Computed values

| Formula | Symmetry | Case | Theory | Remark | Theoretical smallest valence-to-conduction band gap at the same k-point [eV] |
|---|---|---|---|---|---|
| LaInCl6 | C2/c | - | HSE06+D3(BJ) | - | 4.904 |
| InAl2P2Sb | Cm, no. 8 | - | DD-r2SCANH | - | 1.885 |
| YNaGe2S4 | P2/m | - | r2SCAN50 | - | 3.881 |
| Tl2Li2SeTe | P4mm | on the lattice of K2Li2SeTe | MN12-SX | - | 1.591 |
| ZrMo2O8 | C2/m, no. 12 | under uniaxial strain of +1.6% in the [001] direction, other dimensions fixed | RS-DDH | - | 4.991 |
| YbIn2O4 | C2/m, no. 12 | +4.5% shear, axes [0001] and [1-100] | RS-DDH | 4f levels left out | 2.183 |
| KZn4As3 | P4/mmm | - | r2SCANh | - | 0.885 |
| Ba2ZrS2Te2 | I4/mmm, no. 139 | under uniaxial strain of +3% in the [001] direction, other dimensions fixed | LAK | - | 0.486 |